thermal ALD of CuAl2 on Al-terminated θ-CuAl2(001) from Cu(hfac)2, then AlH(CH3)2 (doses: 10 Pa for 2 s then 100 Pa for 10 s, with 5 s purges, hfac: hexafluoroacetylacetonate) was studied in a mean-field microkinetic model on r2SCAN+rVV10//rev-vdW-DF2 (worse than guessing on published processes) (remark: this model missed its lab check; the precursor already loosens a ligand as it lands; the model has no sink for the precursor's carbon, so any that stays limits growth; saturation is unsure, as dense layers rebuild the surface; the cycles deposit an excess of the co-reactant's metal, off the film's composition, with solid Al2O3 favoured; the co-reactant alone keeps depositing its own metal; not yet steady), where its net areal density of Al atoms added per cycle at 300 °C equals 28000 atoms/nm², its net areal density of Cu atoms added per cycle at 300 °C equals 0.49 atoms/nm² and its net areal density of Al atoms added per cycle at 400 °C equals 950000 atoms/nm².
Within rev-vdW-DF2, Mo(CH2CHCH2)4* → Mo(CH2CHCH2)3* + CH2CHCH2* on NH/Mo(110) (NH precoverage = 9.1 nm⁻²) (1.75 nm² of surface per periodic cell) (remark: this method missed its lab check on clean surfaces' barriers; the layer rearranges into a higher form than its reference, and a lower one may exist; the layer has a lower arrangement that the search missed) is found to have a barrier height from the adsorbed reactant to the transition state of 0.63 eV.
The etch step (*O)2Si(OH)2 + H2O(g) → (*O)Si(OH)3 + *OH (H2O breaking the Si-O back bond; once the site has reacted with 1 H2O) on amorphous SiO2 surface with 1.4 free OH/nm² (reacting Si initially has O nearest neighbors at 1.61, 1.63, 1.63 and 1.64 Å and loses its bond to the one at 1.61 Å, 1.45 nm² cell) was studied in r2SCAN+rVV10 (remark: one patch of a glass that a learned potential made; one site of one small amorphous model; the surface is metastable, as it has a lower form), where its energy of the highest occupied state of the initial slab, referenced to vacuum equals -7.82 eV, its position of the slab's lowest empty level prior to reaction, with the vacuum level set to zero equals -1.82 eV and its Δμ⊥ per cell (initial surface → adsorbed products, outward positive) equals -0.20 e Å.
Si–O bond cleavage in Si(OSiH3)(OH)2-OSiH3 (a cluster model of SiO2) by F⁻ in aqueous solution (associative attack at 1 molar etchant, with 2 more water molecules included explicitly) was studied in ωB97M-V/SMD//B3LYP-D4 (remark: this method missed its lab check; the change with temperature is unreliable), where its ΔG‡(80 °C, largest rise from reactants or any earlier minimum) equals 61.9 kJ/mol and its log10 of the per-bond transition state theory rate in s⁻¹ at 80 °C in 1 M etchant equals 3.7.